Computed values

Substitutional In on the Ta site in B-Ta$_{2}$O$_{5}$ was studied in DD-RSH-CAM, where its off-centre displacement of the In atom at charge 0 equals 0.14 angstrom.
Within HSE06 (relaxed in HSE06), fluorine interstitial defect in amorphous In-Ga-Zn oxide of metal composition In:Ga:Zn = 2:1:2 (remark: a learned potential made the glass; not checked against measurements; a lower hop is often missed; one hop doesn't show how mobile it is) is found to have a σ$_{site}$ of the lowest single-jump barrier for F migration, charge -1 of 0.43 eV.